Computed values

When interstitial H in amorphous Sn-Zn-O with an Sn/Zn atomic ratio of 1/2 (sample average) is calculated with HSE06 (remark: a learned potential made the glass; the activation energy is too high, to judge by measurements on In-Ga-Zn oxides), the long-range migration barrier from the deepest site (charge +1) is 1.25 eV.